First-principles data

Compound; Space group; Functional; Wire-grid polarisation extinction ratio for 193 nm light [dB]; Wire-grid polarizer transmittance at 193 nm [%]
BiSb3Te6; R-3m, rhombohedral; Meep, on r²SCAN+rVV10 with the gap of HSE06; 10.1; 23
CaTi2O4; Cmcm, orthorhombic; Meep, on r²SCAN; 30.5; 29